Simulation summary

At the r²SCAN+rVV10 level, C₄H₄BI₃N₂ in P-1 (remark: doubtful) shows a hole mass (harmonic mean over directions) of 1.531 m_e.
At the r²SCAN level, KCd₂InS₄ in I-42m (remark: doubtful: it relaxed to a cell whose proportions differ from the given one's by over 8%) shows a hole mass (harmonic mean over directions) of 0.687 m_e, a shear modulus (Hill average) of 9.03 GPa, a Young's modulus (Hill average) of 24.83 GPa, an elastic constant C11 of 84.28 GPa and an elastic constant C12 of 47.70 GPa.